Computed values

With MACE-MPA-0 (machine-learned potential), we obtain for orthorhombic TaW5Mo in Fmm2 (remark: without LO-TO splitting) a top zone-centre optical mode of 220 cm-1.

Calculations on the (11-20) surface of trigonal CaPdSeO6 in P312 (7.5 Å thick) with HISS yield an EA of 5.54 eV.

Calculations on the Ga(Pb) defect in orthorhombic Rb2PbO3 in Pnma (1 in every 4 substituted) with HSE06 hybrid DFT yield a calculated occupied-unoccupied gap of 1.274 eV, a net spin magnetisation per cell of 1 μ_B and a largest local spin magnetic moment μ_spin of 0.817 μ_B.

Calculations on a neutral K vacancy (7-fold site) in K2CuBr3 in Pnma (48-atom cell) with HSE06 hybrid DFT yield a calculated maximum gap around the Fermi energy of 3.404 eV, a calculated occupied-unoccupied gap of 0.000 eV, a net spin magnetisation per cell of 1 μ_B and a largest local spin magnetic moment μ_spin of 0.145 μ_B.